First-principles data

amorphous Ga-Zn oxide (Ga:Zn = 1:2), O atom (bonded to 2 Ga and 1 Zn at 1.81 to 1.97 Å), defect-free, quenched sample 3 by DFT (r2SCAN) (remark: such values missed their lab check; a learned potential made the glass; the sign means little, as η is near 1) → ¹⁷O quadrupolar coupling constant C_Q -5.17 MHz, electric field gradient asymmetry parameter 0.90
amorphous Ga-Zn oxide (Ga:Zn = 1:1), O atom (bonded to 3 Ga and 1 Zn; 3.48 Å from the defect) at interstitial H (charge -1; as a hydroxyl; nearest metals Ga at 2.5 Å, Ga at 2.6 Å, Zn at 2.6 Å, Zn at 2.9 Å and Zn at 3.4 Å) by DFT (r2SCAN) (remark: such values missed their lab check; a learned potential made the glass; metals trap two of the electrons; includes a lasting rearrangement of the glass; the sign means little, as η is near 1) → ¹⁷O quadrupolar coupling constant C_Q -3.46 MHz, electric field gradient asymmetry parameter 0.93
non-crystalline In–Ga–Zn oxide with [In]:[Ga]:[Zn] = 2:1:2, O atom (bonded to 1 In, 2 Ga and 1 Zn; 3.71 Å from the defect) at interstitial H (charge +1; as a hydroxyl; nearest metals Ga at 2.5 Å, Ga at 2.5 Å, Zn at 2.6 Å, In at 2.7 Å and In at 2.7 Å) by HSE06 on r2SCAN geometries (remark: such values missed their lab check; a learned potential made the glass; includes a lasting rearrangement of the glass) → ¹⁷O quadrupolar coupling constant C_Q -2.07 MHz
non-crystalline In–Ga–Zn oxide with [In]:[Ga]:[Zn] = 4:1:1, O atom (bonded to 2 In and 1 Zn; 1.85 Å from the defect) at an O vacancy holding two H (charge +2; as one H on metal and a hydroxyl; the missing O was bonded to 4 In; nearest metals In at 2.1 Å, In at 2.3 Å, In at 2.5 Å, In at 2.6 Å and Ga at 3.3 Å) by DFT (r2SCAN) (remark: such values missed their lab check; a learned potential made the glass) → ¹⁷O quadrupolar coupling constant C_Q 5.06 MHz, electric field gradient asymmetry parameter 0.53
non-crystalline In–Ga–Zn oxide with [In]:[Ga]:[Zn] = 1:3:2, O atom (bonded to 2 In and 1 Ga; 3.83 Å from the defect) at an O vacancy (charge +2; the missing O was bonded to 1 In, 1 Ga and 2 Zn; nearest metals Ga at 2.0 Å, Zn at 2.1 Å, Zn at 2.5 Å, In at 2.7 Å and Ga at 3.5 Å) by HSE06 on r2SCAN geometries (remark: such values missed their lab check; a learned potential made the glass; includes a lasting rearrangement of the glass) → ¹⁷O quadrupolar coupling constant C_Q 4.75 MHz
amorphous indium zinc oxide with an atomic In:Zn ratio of 2:1, O atom (bonded to 2 In and 2 Zn at 2.00 to 2.23 Å), defect-free, quenched sample 7 by DFT (r2SCAN) (remark: such values missed their lab check; a learned potential made the glass) → ¹⁷O quadrupolar coupling constant C_Q -2.64 MHz, electric field gradient asymmetry parameter 0.84
amorphous indium gallium oxide with an atomic In:Ga ratio of 1:2, O atom (bonded to 1 In and 2 Ga; to 2 In and 2 Ga without the defect; 3.74 Å from the defect) at an O vacancy (charge 0; the missing O was bonded to 2 In and 1 Ga; nearest metals In at 1.8 Å, Ga at 1.8 Å, In at 2.5 Å, Ga at 3.6 Å and Ga at 3.6 Å) by HSE06 on r2SCAN geometries (remark: such values missed their lab check; a learned potential made the glass) → ¹⁷O quadrupolar coupling constant C_Q 3.61 MHz
a-In2O3, O atom (bonded to 4 In at 2.15 to 2.36 Å), defect-free, quenched sample 5 by DFT (r2SCAN) (remark: such values missed their lab check; a learned potential made the glass) → ¹⁷O quadrupolar coupling constant C_Q 1.14 MHz, electric field gradient asymmetry parameter 0.76
amorphous indium gallium oxide with an atomic In:Ga ratio of 1:5, O atom (bonded to 3 Ga; 3.62 Å from the defect) at interstitial H (charge -1; as a hydroxyl; nearest metals Ga at 2.4 Å, Ga at 2.7 Å, In at 2.7 Å, Ga at 2.8 Å and In at 3.2 Å) by HSE06 on r2SCAN geometries (remark: such values missed their lab check; a learned potential made the glass; it may ionize in a larger cell; metals trap two of the electrons, and in HSE06 such forms are almost never as stable as charge +1) → ¹⁷O quadrupolar coupling constant C_Q 5.48 MHz
non-crystalline In–Ga–Zn oxide with [In]:[Ga]:[Zn] = 5:1:6, O atom (bonded to 3 In; 3.35 Å from the defect) at interstitial H (charge +1; as a hydroxyl; nearest metals In at 2.6 Å, In at 2.7 Å, In at 2.7 Å, Zn at 2.9 Å and Ga at 2.9 Å) by DFT (r2SCAN) (remark: such values missed their lab check; a learned potential made the glass; includes a lasting rearrangement of the glass) → ¹⁷O quadrupolar coupling constant C_Q 5.24 MHz, electric field gradient asymmetry parameter 0.48
non-crystalline In–Ga–Zn oxide with [In]:[Ga]:[Zn] = 3:1:2, O atom (bonded to 2 In and 2 Zn; to 3 In and 1 Zn without the defect; 2.24 Å from the defect) at interstitial H (charge -1; as H on metal; nearest metals Zn at 1.7 Å, In at 1.8 Å, In at 2.8 Å, In at 2.8 Å and Ga at 3.4 Å) by HSE06 on r2SCAN geometries (remark: such values missed their lab check; a learned potential made the glass; usually not the lowest form at this charge; the sign means little, as η is near 1) → ¹⁷O quadrupolar coupling constant C_Q -2.05 MHz
amorphous Ga-Zn oxide (Ga:Zn = 5:1), O atom (bonded to 2 Ga and 1 Zn; 2.90 Å from the defect) at an O vacancy (charge +2; the missing O was bonded to 3 Ga; nearest metals Ga at 1.9 Å, Ga at 2.6 Å, Ga at 2.8 Å, Ga at 3.0 Å and Ga at 3.0 Å) by LAK on r2SCAN geometries (remark: such values missed their lab check; a learned potential made the glass; includes a lasting rearrangement of the glass; the sign means little, as η is near 1) → ¹⁷O quadrupolar coupling constant C_Q 4.89 MHz
a-Ga2O3, O atom (bonded to 4 Ga at 1.93 to 2.20 Å), defect-free, quenched sample 8 by HSE06 on r2SCAN geometries (remark: such values missed their lab check; a learned potential made the glass) → ¹⁷O quadrupolar coupling constant C_Q -2.33 MHz
amorphous indium zinc oxide with an atomic In:Zn ratio of 1:3, O atom (bonded to 1 In and 3 Zn; 3.52 Å from the defect) at an O vacancy with one H 4.1 Å away (charge -1; as H on metal; the missing O was bonded to 1 In and 3 Zn; the metals nearest to the vacant site are In at 1.4 Å, Zn at 1.8 Å, Zn at 2.1 Å, Zn at 2.7 Å and Zn at 3.3 Å) by HSE06 on r2SCAN geometries (remark: such values missed their lab check; a learned potential made the glass; it may ionize in a larger cell; metals trap two of the electrons, and in HSE06 such forms are almost never as stable as charge +1; the sign means little, as η is near 1) → ¹⁷O quadrupolar coupling constant C_Q -2.48 MHz
amorphous In-Ga-Zn oxide (In:Ga:Zn = 1:3:6), O atom (bonded to 1 In and 2 Ga; 3.26 Å from the defect) at an O vacancy holding one H (charge +1; as H on metal; the missing O was bonded to 1 In, 1 Ga and 2 Zn; nearest metals Zn at 1.9 Å, Zn at 2.0 Å, Ga at 2.4 Å, In at 2.4 Å and Zn at 2.9 Å) by LAK on r2SCAN geometries (remark: such values missed their lab check; a learned potential made the glass) → ¹⁷O quadrupolar coupling constant C_Q 4.17 MHz
non-crystalline In–Ga–Zn oxide with [In]:[Ga]:[Zn] = 2:1:3, O atom (bonded to 2 In and 2 Zn; 3.81 Å from the defect) at interstitial H (charge -1; as a hydroxyl; nearest metals Zn at 2.4 Å, Ga at 2.4 Å, In at 2.6 Å, In at 2.8 Å and Zn at 3.0 Å) by HSE06 on r2SCAN geometries (remark: such values missed their lab check; a learned potential made the glass; metals trap two of the electrons, and in HSE06 such forms are almost never as stable as charge +1) → ¹⁷O quadrupolar coupling constant C_Q -2.19 MHz
amorphous In-Zn oxide (In:Zn = 5:1), O atom (of a hydroxyl; neighbours In at 2.22 Å (which has 6 O), In at 2.29 Å (5 O), In at 2.40 Å (6 O); H at 0.972 Å; 0.97 Å from the defect) at interstitial H (charge -1; as a hydroxyl; nearest metals Zn at 2.6 Å, In at 2.6 Å, In at 2.7 Å, In at 2.8 Å and In at 2.8 Å) by DFT (r2SCAN) (remark: such values missed their lab check; a learned potential made the glass; it may ionize in a larger cell; metals trap two of the electrons, and in HSE06 such forms are almost never as stable as charge +1; includes a lasting rearrangement of the glass) → ¹⁷O quadrupolar coupling constant C_Q -6.18 MHz, electric field gradient asymmetry parameter 0.13
non-crystalline In–Ga–Zn oxide with [In]:[Ga]:[Zn] = 10:1:1, O atom (bonded to 4 In; 2.80 Å from the defect) at an O vacancy (charge 0; the missing O was bonded to 4 In; nearest metals In at 1.8 Å, In at 2.0 Å, In at 2.4 Å, In at 2.7 Å and In at 3.9 Å) by HSE06 on r2SCAN geometries (remark: such values missed their lab check; a learned potential made the glass) → ¹⁷O quadrupolar coupling constant C_Q -2.52 MHz
amorphous indium zinc oxide with an atomic In:Zn ratio of 1:1, O atom (bonded to 2 In and 2 Zn; 2.68 Å from the defect) at interstitial H (charge -1; as H on metal; nearest metals In at 1.9 Å, In at 2.0 Å, In at 2.6 Å, In at 3.2 Å and In at 3.5 Å) by DFT (r2SCAN) (remark: such values missed their lab check; a learned potential made the glass; usually not the lowest form at this charge) → ¹⁷O quadrupolar coupling constant C_Q 2.74 MHz, electric field gradient asymmetry parameter 0.50
amorphous indium gallium oxide with an atomic In:Ga ratio of 2:1, O atom (bonded to 3 In and 1 Ga; 3.79 Å from the defect) (the lower in coupling of 2 such) at interstitial H (charge +1; as a hydroxyl; nearest metals In at 2.5 Å, In at 2.6 Å, In at 2.8 Å, Ga at 2.8 Å and In at 3.1 Å) by LAK on r2SCAN geometries (remark: such values missed their lab check; a learned potential made the glass; the sign means little, as η is near 1) → ¹⁷O quadrupolar coupling constant C_Q -1.74 MHz
amorphous gallium zinc oxide with an atomic Ga:Zn ratio of 2:1, O atom (bonded to 2 Ga and 1 Zn; 3.53 Å from the defect) at an O vacancy holding one H (charge +1; as H on metal; the missing O was bonded to 2 Ga and 1 Zn; nearest metals Ga at 2.1 Å, Zn at 2.4 Å, Ga at 2.5 Å, Ga at 2.6 Å and Zn at 3.2 Å) by LAK on r2SCAN geometries (remark: such values missed their lab check; a learned potential made the glass) → ¹⁷O quadrupolar coupling constant C_Q 6.15 MHz
non-crystalline In–Ga–Zn oxide with [In]:[Ga]:[Zn] = 1:4:1, O atom (bonded to 3 Ga; to 2 Ga without the defect; 2.74 Å from the defect) at an O vacancy holding one H (charge +1; as H on metal; the missing O was bonded to 3 Ga; nearest metals Ga at 1.7 Å, Ga at 1.9 Å, Ga at 2.4 Å, Ga at 3.6 Å and Ga at 3.8 Å) by DFT (r2SCAN) (remark: such values missed their lab check; a learned potential made the glass) → ¹⁷O quadrupolar coupling constant C_Q 5.26 MHz, electric field gradient asymmetry parameter 0.68
amorphous indium zinc oxide with an atomic In:Zn ratio of 1:2, O atom (bonded to 1 In and 3 Zn; 1.74 Å from the defect) at interstitial H (charge -1; as a hydroxyl; nearest metals Zn at 2.4 Å, Zn at 2.4 Å, Zn at 2.4 Å, Zn at 2.4 Å and In at 2.5 Å) by DFT (r2SCAN) (remark: such values missed their lab check; a learned potential made the glass; it may ionize in a larger cell; metals trap two of the electrons, and in HSE06 such forms are almost never as stable as charge +1) → ¹⁷O quadrupolar coupling constant C_Q 2.44 MHz, electric field gradient asymmetry parameter 0.46
non-crystalline In–Ga–Zn oxide with [In]:[Ga]:[Zn] = 3:2:1, O atom (bonded to 2 In, 1 Ga and 1 Zn; to 3 In and 1 Zn without the defect; 3.40 Å from the defect) at an O vacancy holding two H (charge +2; as one H on metal and a hydroxyl; the missing O was bonded to 3 In and 1 Ga; nearest metals In at 2.1 Å, In at 2.2 Å, Ga at 2.4 Å, In at 2.4 Å and Ga at 3.7 Å) by LAK on r2SCAN geometries (remark: such values missed their lab check; a learned potential made the glass) → ¹⁷O quadrupolar coupling constant C_Q 1.74 MHz